[r²SCAN ΔSCF] wurtzite ZnO, substitutional Pb impurity at the Zn site (PbZn), charge 0, atom: O with 4 Zn at 1.98 to 2.00 Å, 3.3 Å from the defect (remark: such values missed their lab check): O 1s core-level shift relative to the perfect crystal = 0.10 eV, O 1s BE shift due to initial-state effects, relative to the perfect lattice = 0.16 eV, screening contribution to the O 1s binding-energy shift with respect to the pristine crystal = -0.06 eV
[HSE06 ΔSCF on r²SCAN geometries] amorphous InGaZnO4 generated with a cooling rate of 3 K/ps, O atom (neighbours Ga at 1.91 Å (which has 5 O), In at 2.07 Å (5 O), In at 2.12 Å (5 O); 2.42 Å from the defect) at an O vacancy (charge +2; the missing O was bonded to 3 In and 1 Zn; nearest metals In at 2.2 Å, In at 2.3 Å, In at 2.6 Å, Zn at 2.7 Å and Ga at 3.1 Å) (remark: not checked against measurements; a learned potential made the glass; without the cell's charged background, about 0.2 eV higher per unit of positive charge): E_B(O 1s) − ⟨E_B(O 1s, defect-free film)⟩ = 0.11 eV
[HSE06 ΔSCF on r²SCAN+rVV10 geometries] amorphous SiO2 with 4.1 OH groups/nm², O atom (in a molecule with no bond to the surface; bonded to H and C; accepting an H bond from O, donating an H bond to O) of intact adsorbed EtOH, surface coverage 0.69 nm⁻² (remark: not checked against measurements; one small patch, and a learned potential made the glass; the surface is metastable, as it has a lower form): core-level O 1s binding-energy shift (relative to O bonded to H and C in gaseous EtOH) = -0.21 eV
[r²SCAN ΔSCF on r²SCAN+rVV10 geometries] bare C54-TiSi2(001), O atom (in O4Ru; bonded to Ru, and to Si and Ti of the surface; one of 4 alike) of reacted RuO4 (split into O3Ru (on Si and Ti) and O (on Si and Ti)), coverage 0.64 per nm² (remark: not checked against measurements; the thin slab distorts; the surface is metastable, as it has a lower form; other products may be lower): O 1s core-electron binding energy shift (ΔCEBE) relative to O bound to Ru in an isolated RuO4 molecule once the adsorbate-free substrate's work function is added = -5.09 eV, initial-state contribution to the O 1s core-level shift relative to O bonded to Ru in gas-phase RuO4, with the work function of the adsorbate-free surface added = -2.56 eV, final-state effect on the O 1s core-electron binding energy shift from O bonded to Ru in gaseous RuO4, with energy scales aligned by adding the adsorbate-free surface's work function = -2.53 eV
[r²SCAN ΔSCF on r²SCAN+rVV10 geometries] monoclinic HfO2(-111) hydroxylated to 2.3 bridged and 2.3 terminal OH groups/nm², O atom (in C2H7HfO3; bonded to H and Hf) of the adsorbed product of the step O-Hf(OMe)3* + H2O → O-Hf(OH)(OMe)2* + MeOH (earlier: Hf(OMe)4 monomer binds at O-H and loses OMe as MeOH), surface coverage 0.76 nm⁻² (remark: not checked against measurements; the product may have lower forms): O 1s binding energy shift relative to O bonded to 2 H in gas-phase H2O = -2.87 eV, ΔBE_initial(O 1s) vs. O bonded to 2 H in H2O(g) = -0.01 eV, final-state component ΔE_final of the O 1s shift from O bonded to 2 H in H2O gas = -2.86 eV
[r²SCAN ΔSCF] a-In-Zn-O (cation ratio In:Zn = 1:1), O atom (of a hydroxyl; neighbours Zn at 2.04 Å (which has 4 O), In at 2.21 Å (6 O), In at 2.25 Å (6 O); H at 1.008 Å; 1.01 Å from the defect) at interstitial H (charge +1; as a hydroxyl; nearest metals In at 2.3 Å, Zn at 2.5 Å, In at 2.6 Å, In at 2.6 Å and In at 2.9 Å) (remark: a learned potential made the glass; without the cell's charged background, about 0.2 eV higher per unit of positive charge): E_B(O 1s) − ⟨E_B(O 1s, defect-free film)⟩ = 1.61 eV